First-principles data

3C-SiC (F-43m) with Ga on 0.926% of the Si sites (4.5×10²⁰ cm⁻³), periodic array of neutral dopants, at the undoped r2SCAN lattice, no spin-orbit coupling
functional: TASK on r²SCAN geometries
remark: the same calculation in HSE06 missed its lab check
computed Δ(E$_C$ − E$_V$) on doping for the host-like band edges: -0.038 eV

crystalline germanium (Fd-3m) doped to 1.4×10²¹ cm⁻³ with substitutional gallium (3.12 atomic percent), periodic array of neutral dopants, at the undoped r2SCAN lattice, no spin-orbit coupling, conduction band edge taken at L
functional: TASK on r²SCAN geometries
remark: the same calculation in HSE06 missed its lab check; the band edge that is followed isn't the host's outermost in this method
computed Δ(E$_C$ − E$_V$) on doping for the host-like band edges: -0.033 eV

SnO2 (P42/mnm) with As on 4.17% of the Sn sites (1.1×10²¹ cm⁻³), periodic array of neutral dopants, at the undoped r2SCAN lattice, no spin-orbit coupling
functional: LAK on r²SCAN geometries
remark: the same calculation in HSE06 missed its lab check
computed Δ(E$_C$ − E$_V$) on doping for the host-like band edges: -0.356 eV

InAs (F-43m) with Se on 6.25% of the As sites (1.1×10²¹ cm⁻³), periodic array of neutral dopants, at the undoped r2SCAN+rVV10 lattice, no spin-orbit coupling
functional: LAK on r²SCAN geometries
remark: the same calculation in HSE06 missed its lab check
computed Δ(E$_C$ − E$_V$) on doping for the host-like band edges: -0.025 eV